Computed values

AlAsBiGa in Pmm2 was studied in PBE (remark: without LO-TO splitting), where its highest phonon wavenumber at q = 0 (without LO–TO splitting) equals 308 cm-1. Within LDA, CRe2SiY in Cmcm (shear strain of +4.5% between the [001] and [010] directions) is found to have an electronic DOS in a window of about ±0.2 eV centered on the Fermi energy of 0.412 states/eV per atom. A 2D form of PdPtS2Se2 (uniaxial strain of +0.5% parallel to the shortest primitive vector) was studied in PBEsol+SOC (remark: doubtful), where its EA equals 4.5 eV. As measured, Ru (P63/mmc) has a Young's modulus of 411.88 GPa. As measured, Ru (hcp, P63/mmc) has a shear modulus of 173 GPa (298 K, annealed) and a Poisson's ratio of 0.25. Ru in Fm-3m was studied in GFN1-xTB (tight binding), where its VRH shear modulus G equals 150.9 GPa, its polycrystalline Young's modulus (Hill) equals 366.9 GPa, its c11 equals 345.8 GPa, its c12 equals 149.4 GPa, its c44 equals 201.4 GPa and its isotropic Poisson ratio (VRH) equals 0.215. Within PET-MAD-S 1.6 (machine-learned potential), orthorhombic MgGeN2 in Pna21 (+1% biaxial strain in the (100) plane) is found to have a mean atomic volume of 12 Å^3/atom. Within PBEsol, LuO6Pb2Ta in R3 is found to have a θ_D^el of 275.4 K. Hg3SSeTe in P3m1 (at the lattice parameters of Cd3SSeTe) was studied in LDA, where its theoretical E_g equals 0.0 eV. CuGaAsCl in R3m was studied in RPBE+D3 (remark: doubtful), where its electronic DOS in a window of about ±0.2 eV centered on the Fermi energy equals 0.439 states/eV per atom.